Computed values

Compound & Space group & System & Functional & Remark & Result \\
\hline
Sr2PdCu3Sn4 & P-4m2 & - & HSE06 & - & density of states within about 0.4 eV of the Fermi energy 0.368 states/eV per atom \\
TaCuGe2 & P4/nmm & neutral B interstitial, 32-atom cell & LDA & - & density of states within about 0.4 eV of the Fermi energy 0.287 states/eV per atom \\
CaRhBi$_{2}$ & No. 129 & - & r²SCAN+SOC & - & density of states within about 0.4 eV of the Fermi energy 0.633 states/eV per atom \\
Ga4N3As & Pm & neutral As vacancy (site 1 of 2), 32-atom cell & mBEEF & - & density of states within about 0.4 eV of the Fermi energy 0.065 states/eV per atom \\
HfTi$_{7}$C$_{2}$N$_{2}$ & No. 25 & O$_{N}$ defect (next to 2 Hf and 4 Ti), 1 of 6 replaced & r2SCAN & - & density of states within about 0.4 eV of the Fermi energy 0.522 states/eV per atom \\
Sr2Au6AgZn & C2/m & neutral Au vacancy (site 1 of 2), 30-atom cell & HSE06 & - & density of states within about 0.4 eV of the Fermi energy 0.312 states/eV per atom \\
Ag5ZnSb & P4/mmm & In substituting for Zn, 25% In & r2SCAN & doubtful & density of states within about 0.4 eV of the Fermi energy 0.329 states/eV per atom \\
TiSn2S6 & P-31m & - & r²SCAN+rVV10 & doubtful: the average over energy may be far from the value at the Fermi level itself, and can even change the other way & density of states within about 0.4 eV of the Fermi energy 0.114 states/eV per atom \\
khatyrkite (Al$_{2}$Cu) & - & - & HSE06 & - & density of states within about 0.4 eV of the Fermi energy 0.288 states/eV per atom \\
TaNb$_{3}$W$_{3}$Mo & No. 160 & Hf$_{Ta}$ defect, 1 of 4 replaced & PBEsol & - & density of states within about 0.4 eV of the Fermi energy 0.742 states/eV per atom \\
PtNi$_{4}$ & No. 87 & neutral H$_{i}$ defect, 30-atom host supercell & vdW-DF-C09 & - & density of states within about 0.4 eV of the Fermi energy 1.489 states/eV per atom; spin polarisation in the vicinity of the Fermi level -52.41 %; net spin magnetisation per cell 16.44 Bohr magnetons; maximum local spin moment 0.641 Bohr magnetons \\
PdAg & No. 187 & neutral Ag$_{Pd}$ defect, 36-atom host supercell & r²SCAN+SOC & - & density of states within about 0.4 eV of the Fermi energy 0.436 states/eV per atom \\
AuAg14Zn & Amm2 & neutral H interstitial, 32-atom cell & PBEsol & - & density of states within about 0.4 eV of the Fermi energy 0.252 states/eV per atom \\
FePtNi2 & P4/mmm & Mn substituting for Fe, 1 in 8 & r2SCAN & - & density of states within about 0.4 eV of the Fermi energy 0.562 states/eV per atom; spin polarisation in the vicinity of the Fermi level -54.30 %; net spin magnetisation per cell 42.91 Bohr magnetons; maximum local spin moment 3.915 Bohr magnetons \\
Hf$_{4}$TaC$_{5}$ & No. 166 & neutral Ta$_{Hf}$ defect (site 1 of 2), 30-atom host supercell & optB88-vdW & - & density of states within about 0.4 eV of the Fermi energy 0.218 states/eV per atom \\
WPd$_{7}$ & No. 139 & Cu$_{Pd}$ defect (next to 8 Pd and 4 W), 7.14% Cu-doped & AM05 & - & density of states within about 0.4 eV of the Fermi energy 0.883 states/eV per atom \\